Computed values

Formula, Symmetry, Method, Cell volume per atom [Å³/atom]
Hf₃Ga₃Al, "Cmcm, No. 63", r2SCAN, 18